Calculated properties

- CsAuCmTe3 [No. 63]: r2SCAN+rVV10 mean Bader charge (Cs) 0.77 e, mean Bader charge (Au) -0.38 e, mean Bader charge (Cm) 1.60 e, mean Bader charge (Te) -0.66 e